Cl8 Cu1 Pd1 Sr2 (Fmmm, orthorhombic) | PBEsol+SOC (remark: not the ground state) | magnetic moment per atom: 0.08 μB/atom
Ga1 Gd1 Ir3 Y1 (R3m, rhombohedral), at p = 12 GPa | hybrid DFT (HSE06) | magnetic moment per atom: 1.18 μB/atom
MnNb2O6 (C2/m) | MVS | magnetic moment per atom: 0.56 μB/atom
spinel MgV2O4 (Fd-3m), +0.8% uniaxial strain along [001] | rev-vdW-DF2+U (remark: not the ground state) | magnetic moment per atom: 0.57 μB/atom